DFT results

Calculations on a Sb atom (in H2Sb; bonded to 2 H, and to 3 Cu of the surface) of reacted SbH3 (split into H2Sb (on Cu) and H (on Cu)) on bare Cu(111) (coverage 1.14 per nm²) with RPBE ΔSCF on r2SCAN+rVV10 geometries (remark: not checked against measurements; other products may be lower) yield a work-function-corrected Sb 3d5/2 binding energy shift vs. Sb with 3 bonded H neighbours in SbH3 vapour (Φ of the adsorbate-free surface added) of -2.73 eV. Calculations on a Sb atom (in HIOSb; bonded to O and I, and to O of the surface) of the adsorbed product of the step O-SbI2* + H2O → O-SbI(OH)* + HI (earlier: SbI3 binds at O-H and loses I as HI) on (101)-oriented α-cristobalite SiO2 with a single-silanol surface concentration of 4.9 × 10¹⁴ cm⁻² (adsorbed at a surface density of 0.61 × 10¹⁴ per cm²) with HSE06 ΔSCF on r2SCAN+rVV10 geometries (remark: not checked against measurements; the product may have lower forms; less sure, as electrons probably drifted into a level that the hole pulls down) yield a Sb 3d5/2 CLS relative to Sb coordinated to 3 I in an isolated SbI3 molecule of 0.27 eV. Calculations on a Sb atom (in C4H10O2Sb; bonded to 2 O, and to Si of the surface) of the adsorbed product of the step Si-H* + Sb(OEt)3 → Si-Sb(OEt)2* + EtOH on H–Si(100)(2×1) with one Si–H bond per dimer atom (adsorbed at a surface density of 0.85 × 10¹⁴ per cm²) with r2SCAN ΔSCF on r2SCAN+rVV10 geometries (remark: not checked against measurements; the product may have lower forms; less sure, as electrons probably drifted into a level that the hole pulls down) yield a core-level Sb 3d5/2 binding-energy shift (relative to Sb bonded to 3 O in gaseous Sb(OEt)3) of -2.00 eV and a final-state (screening) part of the Sb 3d5/2 shift (relative to Sb bonded to 3 O in gaseous Sb(OEt)3) of -2.00 eV.